DFT results

r2SCAN+rVV10 predicts that Ga3AsTeSe2 in Cm has a specific heat at constant volume at 298 K of 0.289 kJ/(kg K).

r2SCAN+U predicts that Sr$_2$Mn(OH)$_6$ in P2$_1$/c has a specific heat at constant volume at 298 K of 0.716 kJ/(kg K).

DFT-r2SCAN predicts that Ba$_3$GaO$_4$F in I4/mcm has a specific heat at constant volume at 298 K of 0.346 kJ/(kg K).

r2SCAN+U gives TlMnF3 in Pm-3m a specific heat at constant volume at 298 K of 0.363 kJ/(kg K).